Simulation summary

When TaNi5 (Cmmm) (-2.25% biaxial strain in the (001) plane) is calculated with EAM (force field), the average volume per atom is 11 Å^3/atom. We ran HSE on CdY<sub>2</sub>Ag (P4/mmm, #123) (-1.2% biaxial strain in the (001) plane) and found that its electronic DOS in a window of about ±0.2 eV centered on the Fermi energy is 0.653 states/eV per atom, its Fermi-surface average of v<sub>F</sub> is 4.722 10⁵ m/s, its E<sub>strain</sub> is 2.813 meV/atom and its mean in-plane stress (negative in compression) is -1.087 GPa. When MnSeF (P3m1, #156) is calculated with HSE (remark: doubtful: it includes the strain energy of another functional's geometry), the formation enthalpy is -1.5 eV/atom. When In<sub>4</sub>Al<sub>2</sub>AsSb<sub>5</sub> (P3m1, #156) (-2% biaxial strain in the (0001) plane) is calculated with r²SCAN, the average volume per atom is 31 Å^3/atom.